Co8Fe4SiGe3 (Pm-3m) by LAK -> average volume per atom 12 Å³ per atom
Ti5MoN6 (I4/mmm) by DFT (PBEsol) -> average volume per atom 11 Å³ per atom
Ba3Ca (P4/mmm) by r2SCAN+SOC -> average volume per atom 60 Å³ per atom
Ga8Sb7P (P3m1) by PET-OMat-S (machine-learned potential) -> average volume per atom 29 Å³ per atom
Ba3Hf3As2P4 (P-1) by HISS -> average volume per atom 25 Å³ per atom
SnGaAu3 (P2_1/m) by r2SCAN meta-GGA -> average volume per atom 20 Å³ per atom
Cd2Pb4Te3Se3 (C2) by DFT (PBEsol) -> average volume per atom 29 Å³ per atom
PtRh3V2 (Cmmm) by MACE-MPA-0 (machine-learned potential) -> average volume per atom 14 Å³ per atom
IrFeTi2 (P4/mmm) by PET-OMat-S (machine-learned potential) -> average volume per atom 14 Å³ per atom
SnGe3RuP4 (P1) by HSE06 hybrid DFT -> average volume per atom 19 Å³ per atom
Au3GaY4 (Cm) by DFT (PBEsol) -> average volume per atom 23 Å³ per atom
TaZr3Se7Te (Cm) by r2SCAN+rVV10 -> average volume per atom 25 Å³ per atom
CsRbCa2H6 (Fm-3m) by PET-OMat-S+D3(BJ) (machine-learned potential) -> average volume per atom 18 Å³ per atom
NiCoTi2 (Amm2) by r2SCAN+rVV10 -> average volume per atom 13 Å³ per atom
CdHg4Se2Te3 (R3m) by Stillinger-Weber (force field) -> average volume per atom 31 Å³ per atom
CoIr2Ta (Ama2) by DFT (PBEsol) -> average volume per atom 14 Å³ per atom